crystal, space group, case, theory, remark, result
InAlNSb, P3m1, -1% uniaxial strain along [0001], PET-OMat-S (machine-learned potential), -, lowest ω_opt(Γ) (< 0 if imaginary) 58.72 1/cm
VPt3Se8, "P2/m, monoclinic", -, r2SCAN meta-GGA, doubtful: it includes the strain energy of another functional's geometry, formation energy -0.50 eV/atom
NaCl-type SnSb, -, +3% (001) biaxial strain, WC, -, density of states within about 0.2 eV of the Fermi energy 0.515 states/eV per atom; Fermi velocity averaged over the Fermi surface 12.26 10⁵ m/s; strain energy Es 22.14 meV per atom; mean in-plane stress σ∥ (positive = tensile) 3.827 GPa
KCdF3, Pm-3m, on the lattice of KMnF3, SevenNet-0 (machine-learned potential), -, arithmetic mean of the Voigt and Reuss shear moduli 23.53 GPa; VRH-averaged elastic modulus E 65.99 GPa; elastic stiffness coefficient c11 212.9 GPa; elastic stiffness coefficient c12 61.80 GPa; elastic stiffness coefficient c44 7.80 GPa; Voigt-Reuss-Hill Poisson ratio ν_VRH 0.402